With r2SCAN+rVV10 with independent particles and HSE06's gap, at 589 nm, we obtain for Lu₃O₃SCl in R-3m, #166 (gap: HSE06, wavelength: 589, thickness: 500) a n at 589 nm (for ħω < direct E_g) of 2.13 and an optical birefringence at λ = 589 nm (provided ħω is below the direct bandgap) of 0.016.

With r2SCAN with independent particles and HSE06's gap, at 589 nm, we obtain for NaLiMg₂Cl₆ in C2/m, #12 (gap: HSE06, wavelength: 589, thickness: 500) a n at 589 nm (for ħω < direct E_g) of 1.68 and an optical birefringence at λ = 589 nm (provided ħω is below the direct bandgap) of 0.015.

Calculations on cesium cadmium phosphate (CsCdPO₄) in P6₃, #173 (gap: HSE06, wavelength: 589, thickness: 500) with r2SCAN+rVV10 with independent particles and HSE06's gap, at 589 nm yield a n at 589 nm (for ħω < direct E_g) of 1.65 and an optical birefringence at λ = 589 nm (provided ħω is below the direct bandgap) of 0.031.

Calculations on Li₄Re₄O₇SF₁₆ in Pm, #6 (gap: HSE06, wavelength: 589, thickness: 500) with r2SCAN with independent particles and HSE06's gap, at 589 nm yield a n at 589 nm (for ħω < direct E_g) of 1.97 and an optical birefringence at λ = 589 nm (provided ħω is below the direct bandgap) of 0.227.